Simulation summary

crystal  symmetry  functional  width of the photon-energy range with hyperbolic dispersion [eV]  absorptive part ε<sub>2</sub> of the interband dielectric function averaged from 800 to 2500 nm
Sr-Pd-Ga compound SrPdGa<sub>3</sub>  Cmcm, orthorhombic  r²SCAN  0.00  42